First-principles data

Calculations on Hf3P2 in Pnma with optB88-vdW//rev-vdW-DF2 (remark: not checked against measurements) yield a harmonic enthalpy of formation at 298 K (from solid Hf and black phosphorus) of -1.149 eV/atom.
With HISS, we obtain for zinc-site potassium in wurtzite ZnO (spin magnetic moments of 1 and 0 μB in charge states 0 and -1, respectively) (remark: such values missed their lab check) a vertical emission energy if radiative (electron capture at charge 0) of 1.48 eV and a vertical photoionization energy (hole release from charge 0) of 1.98 eV.
With PW6B95-D3(BJ)//ωB97X-D3(BJ), we obtain for the formation of MoO(SiH3)(OH)Cl2 from MoO2Cl2 and SiH4 via gas-phase addition (remark: not checked against measurements) a reaction enthalpy at 298 K of 36.6 kJ/mol.
With DFT (r2SCAN), we obtain for incorporated water (one molecule, as H2O or two hydroxyls) in amorphous In-Ga-Zn-O with [In]:[Ga]:[Zn] = 10:1:1 (charge 0, as two hydroxyls, with O bonded to In at 2.24 Å, In at 2.24 Å, In at 2.25 Å, and O bonded to Zn at 1.95 Å, In at 2.15 Å) (remark: a learned potential made the glass) a highest harmonic wavenumber of the defect's atoms, with the host held of 3486 cm-1 and a mean Bader charge of that O of -1.27 e.
Calculations on CrB-type CaSi ((100) surface orientation, in-plane transport direction orthogonal to [001], no grain boundaries, purely diffuse surface scattering) with r2SCAN + a Boltzmann size-effect model (remark: not checked against measurements; its bulk resistivity comes from a calculation that missed its lab check) yield a thin-film resistivity at 295 K (5 nm thick) of 94.8 μΩ cm, a thin-film resistivity at 295 K (10 nm thick) of 80.3 μΩ cm and a thin-film resistivity at 295 K (20 nm thick) of 72.6 μΩ cm.
Calculations on a Hf atom (bonded to 6 O at 2.04 to 2.25 Å; 3.1 Å into the amorphous HfO2 from the electrode's outer plane) in a stack of W(110)/a-HfO2/W(110) with PBEsol ΔSCF on r2SCAN geometries (remark: atoms' shifts narrowly missed their lab check; one small model of the interface; the stack has a lower, rebuilt form; a final state screened by an electron from the metal, up to 1 eV under the poorly screened one; the oxide's binding energies are probably too high) yield a difference of the Hf 4f binding energy from that of gaseous HfF4 (the solid's counted from the Fermi level, and the gas's from the vacuum level) of -8.68 eV.
Calculations on a substitutional nitrogen impurity (N_O) in amorphous In-Ga-Zn-O of composition In:Ga:Zn = 1:3:2 (mean across sites) with DD-PBE0 (remark: a learned potential made the glass; not checked against measurements, and a related check on crystals missed) yield a reaction energy of filling the O vacancy (negative if favourable) (from ½N2, charge 0 when empty and -1 when filled, Fermi level at the conduction band minimum) of -0.57 eV and a reaction energy of filling the O vacancy (negative if favourable) (from ½N2, charge +2 when empty and -1 when filled, Fermi level at the conduction band minimum) of -2.36 eV.
With vdW-DF2, we obtain for AsH3/Pt(111), clean surface (coverage 0.94 per nm², reacted: split into As (on Pt) and 3 × H (on Pt), 3 As-H bonds opened) (remark: the same calculation in r2SCAN+rVV10 missed its lab check; other products may be lower) a reactive adsorption energy from the gas (negative if exothermic) of -2.64 eV.
With r2SCAN ΔSCF on r2SCAN+rVV10 geometries, we obtain for a Si atom (in Cl4Si2; bonded to Cl and Si, and to O of the surface) of the adsorbed product of the step O-Si(SiCl3)Cl2* + H → O-Si(SiCl3)Cl* + HCl (earlier: Si2Cl6 binds at O-H and loses Cl as HCl; SiCl3 = trichlorosilyl) on hydroxylated α-cristobalite SiO2(101) (single silanols, 4.9 OH/nm²) (coverage = 0.61/nm2) (remark: not checked against measurements; the product may have lower forms) a core-level Si 2p3/2 binding-energy shift (relative to Si bonded to 3 Cl and Si in gaseous Si2Cl6) of -1.43 eV, an initial-state part of the Si 2p3/2 shift (relative to Si bonded to 3 Cl and Si in gaseous Si2Cl6) of -0.95 eV and a final-state (screening) part of the Si 2p3/2 shift (relative to Si bonded to 3 Cl and Si in gaseous Si2Cl6) of -0.48 eV.
With ωB97M-V//ωB97X-D3(BJ), we obtain for the gas-phase ligand exchange between Ta(N(CH3)2)5 and SiH4 yielding Ta(N(CH3)2)4(SiH3) and HN(CH3)2 (remark: not checked against measurements) an activation enthalpy at 298 K (from separated reactants, singlet path) of 125.3 kJ/mol.
With B2GP-PLYP-D3(BJ)//ωB97X-D3(BJ), we obtain for the gas-phase electron–GeClBr3 collision process yielding the GeClBr2⁺ fragment ion, a neutral Br atom and 2 free electrons (remark: not checked against measurements) a thermochemical threshold energy at 0 K of 11.29 eV.
Calculations on tetrakis(dimethylamido)hafnium adsorbed on a full inhibitor layer of pyridine (bound by pyridine + H* → C5H6N*; 1.4 per nm²), less one molecule per cell, on amorphous TiO2 with 4.1 OH per nm² (1.46 nm² cell, gas at 10 Pa) with transition-state theory on r2SCAN+rVV10 (remark: not checked against measurements; one patch of a glass that a learned potential made; with estimated vibrations) yield a log10 of the equilibrium fractional coverage by the intact molecule, ignoring reactions (250 °C) of 0.0.
Calculations on gaseous AgCl(NH3) (name: amminechlorosilver) with ωB97M-V//ωB97X-D3(BJ) (remark: not checked against measurements) yield a vertical ionization energy of 9.17 eV, an adiabatic ionization energy of 9.14 eV, a vertical electron affinity of 0.30 eV, an adiabatic electron affinity (the anion is in loosely held pieces) of 0.47 eV and an anion vertical detachment energy (the anion is in loosely held pieces) of 1.71 eV.
With LAK on r2SCAN geometries, we obtain for an O atom (neighbours Ga at 1.96 Å (which has 3 O), In at 2.15 Å (5 O), In at 2.29 Å (6 O), In at 2.33 Å (6 O); 3.37 Å from the defect) at an O vacancy holding one H (charge 0; as H on metal; the missing O was bonded to 2 Ga and 1 Zn; nearest metals Ga at 1.8 Å, Ga at 2.0 Å, Zn at 2.3 Å, In at 3.4 Å and In at 3.9 Å) in amorphous InGaZnO4 of low density (5.24 g/cm³) (remark: a learned potential made the glass; it may ionize in a larger cell; this form is never the stable one in HSE06) a net s spin on the atom (in its PAW sphere) of 0.009 electrons and a net p spin on the atom (in its PAW sphere) of 0.063 electrons.
Calculations on BO* on Si-terminated TaSi2(10-12) with optB88-vdW//rev-vdW-DF2 (remark: the same calculation in rev-vdW-DF2 missed its lab check) yield a formation energy (against BH3(g), H2O(g) and H2(g)) of -1.77 eV.
With DFT (r2SCAN), we obtain for an O atom (bonded to 1 In, 1 Ga and 2 Zn; 2.50 Å from the defect) at interstitial H (charge -1; as a hydroxyl; nearest metals In at 2.3 Å, Zn at 2.5 Å, In at 2.6 Å, Zn at 2.8 Å and In at 2.9 Å) in amorphous In-Ga-Zn-O (In:Ga:Zn = 4:2:3) (remark: not checked against measurements; a learned potential made the glass; metals trap two of the electrons, and in HSE06 such forms are almost never as stable as charge +1; includes a lasting rearrangement of the glass; without the cell's charged background, about 0.2 eV higher per unit of positive charge; with the core hole its sign may differ) an initial-state O 1s binding-energy shift (relative to its element's mean in the defect-free film) of 0.76 eV and an initial-state O 1s binding-energy shift (relative to the same atom without the defect) of 0.28 eV.
With LAK on r2SCAN geometries, we obtain for an O atom (bonded to 2 In and 1 Ga at 1.83 to 2.21 Å) in amorphous In-Ga-Zn-O (In:Ga:Zn = 2:1:2) (sample 3, generated by quenching, no defect introduced) (remark: such values missed their lab check; a learned potential made the glass) a quadrupole coupling C_Q of ¹⁷O of 4.13 MHz.
With PBEsol on r2SCAN geometries, we obtain for MoP in P-6m2 an energy of formation of -0.76 eV/atom.
With DFT (r2SCAN), we obtain for the Al adatom on Al-terminated L12 Al3Zr(110) (non-reconstructed surface, lowest-γ termination) (remark: not checked against measurements) a Vineyard attempt frequency (along [001]) of 2.2 THz and a magnitude of the saddle's imaginary frequency (along [001]) of 0.8 THz.
With hybrid DFT (HSE06), we obtain for interstitial H near the interface of Al2O3 on 4H-SiC(0001) (2.0 Å into the amorphous Al2O3 from interface 1, the Si face, (0001), of 4H-SiC against Al2O3, bonded to 1 O at charge +1, bonded to 2 Al at charge -1, Fermi level at the VBM of 4H-SiC, against H2 molecules) (remark: one site in one model; not checked against measurements) a formation energy (charge +1) of -1.38 eV and a formation energy (charge -1) of 3.44 eV.
Calculations on Al(acac) adsorbed on Al/Rh-terminated RhAl(110) (acac: acetylacetonate) with rev-vdW-DF2 (remark: this method missed its lab check) yield a formation energy (against Al(s), CH4(g), H2O(g) and H2(g)) of 1.95 eV.
With DD-RSH-CAM, we obtain for carbon-site germanium in 3C-SiC in F-43m (remark: a charge may not be stable) a transition level above valence band (+2/+1) of 0.19 eV and a transition level below conduction band (+2/+1) of 2.26 eV.
Calculations on the gas-phase ion-pair formation e⁻ + InMe3(NHMe2) → InMe2(NHMe2)⁺ + CH3⁻ + e⁻ with B2GP-PLYP-D3(BJ)//ωB97X-D3(BJ) (remark: not checked against measurements) yield a thermochemical threshold energy at 0 K of 7.72 eV.
Calculations on gaseous MoEt⁻ (quintet, anion of: ethylmolybdenum) with ωB97X-D3(BJ) yield a Hirshfeld charge on the Mo atom of -0.56 e, a Hirshfeld charge on the ethyl ligand of -0.44 e, a Hirshfeld spin population on the Mo atom of 3.91 and a Hirshfeld spin population on the ethyl ligand of 0.09.